First-principles data

Q: What does r²SCAN give for an added nitrogen atom in amorphous Ru$_{50}$Ta$_{50}$ (mean over cells) (remark: not checked against measurements; a most stable site has a host atom moved to another place, and a lower one may have been missed; a learned potential made the glass)?
A: The zero-point energy correction to E$_{sol}$ at the most stable site, N$_2$(g) reference is 0.02 eV and the ZPVE correction to the diffusion activation energy is -0.02 eV.

Q: What does r²SCAN give for an added argon atom in amorphous Ta$_{36}$Si$_{14}$N$_{50}$ (mean over cells) (remark: not checked against measurements; the glass itself settled at a site, which makes this unsure; a most stable site has a host atom moved to another place, and a lower one may have been missed; a learned potential made the glass)?
A: The zero-point correction to the solution energy at the most stable site (from Ar gas) is 0.04 eV.